Simulation summary

HfMo2N3 (C2/m) (+1.6% uniaxial strain along [010]) was studied in PET-OMat-S (machine-learned potential), where its volume equals 10.8 Å^3/atom.

Within DFT (PBE), GaSiTaO6 (P42nm) (at 7.5 GPa) is found to have an electron effective mass m* of 0.88 m₀.

Within DFT (PBE), YInO3 (R32) is found to have an elastic tensor component C33 of 185.6 GPa, an elastic tensor component C44 of 56.13 GPa, a Voigt-Reuss-Hill Poisson ratio ν_VRH of 0.324, a polycrystalline longitudinal sound velocity of 6.081 km s⁻¹, a polycrystalline transverse sound velocity of 3.103 km s⁻¹ and a Debye temperature from elastic constants of 428.6 K.

Cd5HgS6 (P3m1) (on the lattice of Cd5HgSe6) was studied in DFT (PBEsol), where its frequency of the lowest Γ-point optical mode (negative values denote imaginary frequencies) equals 24.20 cm-1.

HfZr2TaO8 (P-4m2) (-3% biaxial strain in the (100) plane) was studied in LAK, where its theoretical electronic band gap equals 0.00 eV.

Within DFT (PBEsol), a sheet of W2MoS6 (+1.6% uniaxial strain in its plane, at right angles to a shortest lattice vector) is found to have a strain energy of 2.927 meV atom⁻¹ and a uniaxial membrane stress (negative in compression) of 2.189 N/m.

Within r2SCAN+D3(BJ), YPaO4 (I41/amd) (+3% biaxial strain in the (001) plane) is found to have a static dielectric constant ε0 of 26.2.

SnSi6C7 (I-4m2) was studied in DFT (PBE), where its E_f equals -0.07 eV per atom.

Within DFT (r2SCAN), Mg4Se3S5 (P1) is found to have a volume of 22.1 Å^3/atom.

Ga4NSb3 (P-4m2) (on the lattice of In4NSb3) was studied in DFT-LDA, where its N(E) within ~0.2 eV of EF equals 0.260 states/eV per atom.

NbWS3Te (P3m1) (-1% biaxial strain in the (0001) plane) was studied in PBE+D3(BJ), where its a-axis length equals 3.196 Å, its length of lattice vector c equals 12.81 Å, its density equals 7.333 g/cm3, its mean nearest-neighbor separation equals 2.497 Å, its shortest Te nearest-neighbour distance equals 2.881 Å and its maximum distance from Te to its first-shell neighbors equals 2.881 Å.

Within DFT (PBEsol), FeSi-type RuSi (P213) (at 1.5 GPa) is found to have a volume of 12.8 Å^3/atom.